First-principles data

melt-quenched amorphous Al2O3-Ta2O5-La2O3 (molar ratio 59:34:7) | r²SCAN+rVV10 (remark: a learned potential made the glass) | density ρ 5.426 g/cm³ | Young's modulus 111 GPa | average cation CN 5.14 | average bond distance 1.937 angstrom | formation energy -3.18 eV atom⁻¹
amorphous Ge23As9Se68 | r²SCAN+rVV10 (remark: a learned potential made the glass) | density ρ 4.169 g/cm³ | Young's modulus 14.2 GPa | ⟨CN⟩ 2.55 | average bond distance 2.390 angstrom | formation energy -0.146 eV atom⁻¹
a-Co78Fe11Zr11 | r²SCAN (remark: a learned potential made the glass) | density ρ 8.419 g/cm³ | ⟨CN⟩ 12.6 | average bond distance 2.594 angstrom | formation energy 0.00272 eV atom⁻¹
melt-quenched amorphous Al2O3-La2O3 (molar ratio 61:39) | r²SCAN+rVV10 (remark: a learned potential made the glass) | density ρ 4.638 g/cm³ | Young's modulus 104 GPa | average cation CN 5.44 | average bond distance 2.169 angstrom | formation energy -3.47 eV atom⁻¹
melt-quenched amorphous Te56Si44 | r²SCAN+rVV10 (remark: a learned potential made the glass) | density ρ 4.153 g/cm³ | Young's modulus 23.4 GPa | ⟨CN⟩ 2.89 | average bond distance 2.499 angstrom | formation energy 0.0439 eV atom⁻¹
amorphous In74Sn26 oxide | r²SCAN+rVV10 (remark: a learned potential made the glass) | density ρ 6.798 g/cm³ | Young's modulus 108 GPa | average cation CN 5.71 | average bond distance 2.137 angstrom | formation energy -1.77 eV atom⁻¹
melt-quenched amorphous Hf0.75Sc0.25O1.66N0.14 | r²SCAN+rVV10 (remark: a learned potential made the glass) | density ρ 8.443 g/cm³ | Young's modulus 158 GPa | average cation CN 6.31 | average bond distance 2.112 angstrom | formation energy -3.58 eV atom⁻¹
melt-quenched amorphous Si0.66Al0.34O0.56N0.84 | r²SCAN+rVV10 (remark: a learned potential made the glass) | density ρ 2.987 g/cm³ | Young's modulus 198 GPa | average cation CN 4.10 | average bond distance 1.759 angstrom | formation energy -1.84 eV atom⁻¹
a-Ta20Ti60Zr20 | r²SCAN (remark: a learned potential made the glass) | density ρ 7.380 g/cm³ | ⟨CN⟩ 12.2 | average bond distance 2.976 angstrom | formation energy 0.154 eV atom⁻¹
melt-quenched amorphous SnO2-Ga2O3 (molar ratio 67.5:32.5) | r²SCAN+rVV10 (remark: a learned potential made the glass) | density ρ 6.072 g/cm³ | Young's modulus 124 GPa | average cation CN 5.30 | average bond distance 1.993 angstrom | formation energy -1.85 eV atom⁻¹
melt-quenched amorphous Te55Sb32As13 | r²SCAN+rVV10 (remark: a learned potential made the glass) | density ρ 5.767 g/cm³ | Young's modulus 20.5 GPa | ⟨CN⟩ 2.66 | average bond distance 2.837 angstrom | formation energy 0.0390 eV atom⁻¹
melt-quenched amorphous Zr0.61Hf0.23Al0.16O1.06N0.57 | r²SCAN+rVV10 (remark: a learned potential made the glass) | density ρ 6.283 g/cm³ | Young's modulus 153 GPa | average cation CN 5.74 | average bond distance 2.109 angstrom | formation energy -2.86 eV atom⁻¹